Calculated properties

When the titanium indium antimonide Ti₅In₂Sb in I4/mcm is calculated with r²SCAN+rVV10 (remark: the crystal is unstable), the energy released on F₂ uptake is 11.44 eV per molecule.